Within PBEsol, the (100) face of rutile (titanium(IV) oxide) (9.2 Å film) is found to have a mean distance to the nearest neighbour of 1.843 Å, a distance between the film's outermost nuclei of 8.792 Å and a shortest distance between two atoms of 1.823 Å. Within LDA, oxygen substituting for nitrogen (ON) in indium mononitride (1 in 18) (remark: doubtful: it includes the strain energy of another functional's geometry) is found to have a substitution energy of -2.2 eV. a MgCdF4(100) slab (Cmmm) (3.5 Å film) was studied in PBEsol, where its electron affinity equals 4.0 eV. Within PBE, ZrTaN2 (P-6m2) is found to have a bulk modulus of 286 GPa. Li4Mg3Cd (R-3m) was studied in PET-MAD-S 1.6 (machine-learned potential), where its elastic constant C44 equals 12.00 GPa and its Poisson's ratio (Hill average) equals 0.292. Within AM05, a bcc gold(110) slab (7.0 Å film) is found to have a density of states within about 0.2 eV of the Fermi level of 0.325 states/eV per atom. Within PBE, Sc9Al6C2N13 (Cm) (far pair) (remark: doubtful: the moment doesn't fit the electron count, so bands are partly filled on this k-mesh) is found to have a calculated widest gap near the Fermi level of 0.229 eV and a calculated gap between filled and empty levels of 0.000 eV. Within LDA, a neutral lithium interstitial (Li_{i}) in hafnium titanate (P-421m) (24-atom cell, from the pure elements) (remark: doubtful: it includes the strain energy of another functional's geometry) is found to have a defect formation energy of -1.8 eV. WMoSeTe3 (Pm) was studied in GLLB-SC (remark: doubtful), where its hole mass (harmonic mean over directions) equals 2.090 m_e. N substituting for C (site 3 of 5) in SiC (P3m1) (1 in 20) was studied in PBEsol+D3 (remark: doubtful: it includes the strain energy of another functional's geometry), where its substitution energy equals -1.1 eV. a dihafnium sulfide(10-10) slab (P63/mmc) (5.9 Å film) was studied in PBE, where its work function equals 4.0 eV. Within LDA, aluminum substituting for tin (AlSn) in SnPtS2Se2 (P3m1) (1 in 4) is found to have a calculated gap between filled and empty levels of 0.000 eV. Within PBEsol+D3(BJ), AlIn4As3Sb2 (Cm) is found to have an energy of mixing from In5As3Sb2 and Al5As3Sb2 in the Cm structure of 3.621 meV/atom. Tin substituting for indium (SnIn) (site 3 of 3) in Ag7In3 (P3m1) (11.1% Sn) was studied in PBE (remark: doubtful), where its density of states within about 0.4 eV of the Fermi level equals 0.347 states/eV per atom. Within PBE, a neutral N vacancy (next to 1 Ge and 2 Si) in Ge3Si3N8 (R3) (28-atom cell) is found to have a mean outward shift of the defect site's first shell of neighbours of -0.042 Å and a largest shift of a host atom of 0.300 Å. a BaMnCoAs2(100) slab (I-4m2) (4.0 Å film) was studied in PBE, where its surface energy equals 0.8 J/m².